crystal; symmetry; system; theory; remark; result
hexagonal Pd2Si; #189; bound F–vacancy pair, with the vacancy on the Pd site,, lowest-energy Pd site; PBEsol on rescaled r2SCAN geometries; not checked against measurements; "log10 of the vacancy-to-host-atom ratio at which half of the fluorine is trapped at 100 °C -14.8; log10 of the vacancy-to-host-atom ratio at which half of the fluorine is trapped at 400 °C -8.6; log10 of the vacancy-to-host-atom ratio at which half of the fluorine is trapped at 800 °C -5.8"
reaction of NH2OH with SiH2(SiH3)2 in water to give SiH(ONH2)(SiH3)2 and H2; -; 1 M undissociated species in pure water, implicit solvent only; ωB97M-V/SMD//B3LYP-D4; checked against only a few measurements; "Gibbs free energy change for the reaction at 25 °C -34.4 kJ mol⁻¹; electronic reaction energy -33.2 kJ mol⁻¹"
amorphous InGaZnO4 (cooled at 3 K/ps); -; "Zn atom (neighbours O at 1.92, 1.97, 2.01 and 2.12 Å; nearest metal Ga at 2.80 Å; 1.83 Å from the defect) at an O vacancy (charge +1; the missing O was bonded to 1 In, 1 Ga and 1 Zn; nearest metals Ga at 1.6 Å, Zn at 1.8 Å, In at 2.0 Å, Zn at 3.4 Å and In at 3.4 Å)"; HSE06 on r2SCAN geometries; "a learned potential made the glass; this form is never the stable one in HSE06"; "s contribution to the local spin moment in the PAW sphere 0.006 electrons; p component of the local spin magnetization in the PAW sphere 0.006 electrons; d-orbital spin population in the atom's PAW sphere 0.004 electrons"
NiSi2; -; loosely packed step along the [11-2] direction on the (111) facet, fluorite structure, unreconstructed, terrace ending in a whole Si-Ni-Si layer, one layer high, from the vicinal (132) surface with terraces 7.6 Å wide, second lowest-energy edge termination in PBEsol at midway chemical potentials, whose least coordinated atom is Si with 5 neighbours, with 1 more Si atom per period than the crystal and its terraces would have, mean over the Ni atoms with 7 neighbours within 2.80 Å; PBEsol; -; "outward displacement from the bulk position normal to the vicinal surface -0.04 Å; mean bond strain with respect to the bulk crystal -0.2 %; centre of gravity of the occupied d states referenced to the Fermi energy -3.13 eV"
monoclinic HfO2; -; gold interstitial defect, charge +2, spin 1/2, about Ci symmetry, nucleus: O with 3 Hf at 2.02 to 2.12 Å, 4.69 Å from the atom with the most spin, mean of 2 alike; r2SCAN on HSE06 geometries; "this charge is never the stable one; in a test radical the isotropic part was over 25% off the all-electron value"; "isotropic ¹⁷O HFCC -2.17 MHz; ¹⁷O anisotropic hfi parameter (A∥ − a)/2 -1.05 MHz"
a vacancy of Se beside a vacancy of Se across the layer in free-standing monolayer 1T-PtSe2; -; -; r2SCAN+rVV10; "depends on the cell's size; not checked against measurements"; binding energy E_b (neutral defects, > 0 is attractive) -0.45 eV
pristine TiN(100) against an amorphous SiO2 surface carrying 4.1 OH groups per nm²; -; "initial uptake of RuO4 after the inhibitor pyridine (100 Pa; a layer with a one-molecule gap in each cell wherever it stays), precursor partial pressure 10 Pa"; transition-state theory on rev-vdW-DF2//r2SCAN+rVV10 (no better than guessing on published processes); "this method missed its lab check on sticking probabilities; first steps on ideal surfaces, not a film's selectivity; one patch of a glass that a learned potential made; the limits are for a further step that takes 1 s or no time; the slab has a lower form; this approach missed its lab check on selectivity; uptake on TiN(100) may be too high"; "lower limit of log10 of the uptake rate on TiN(100) over that on SiO2 at 150 °C 12.2; lower limit of log10 of the uptake rate on TiN(100) over that on SiO2 at 250 °C 10.7; lower limit of log10 of the uptake rate on TiN(100) over that on SiO2 at 350 °C 9.6; upper end of the estimated range of log10 of the TiN(100)-to-SiO2 uptake rate ratio at 150 °C 24.7; upper end of the estimated range of log10 of the TiN(100)-to-SiO2 uptake rate ratio at 250 °C 23.1; upper end of the estimated range of log10 of the TiN(100)-to-SiO2 uptake rate ratio at 350 °C 21.9"
single Pt adatom on a pseudomorphic Pt monolayer on W(110); -; -; transition-state theory on r2SCAN+rVV10; "not checked against measurements; the added element's arrangement is assumed"; "adatom hop rate per path along the easy diffusion direction at 25 °C 150000 s⁻¹; adatom hop rate per path along the easy diffusion direction at 100 °C 3.5e+06 s⁻¹; adatom hop rate per path along the easy diffusion direction at 250 °C 1.3e+08 s⁻¹; adatom hop rate per path along the easy diffusion direction at 400 °C 9.7e+08 s⁻¹"